Calculated properties

La2Sc2Si2N (space group I4/mmm) by r²SCAN → rigidity modulus 58.3 GPa, tensile modulus 142 GPa, ν 0.22, density 4.74 g cm⁻³, bulk modulus of elasticity 83.3 GPa, universal anisotropic index 0.52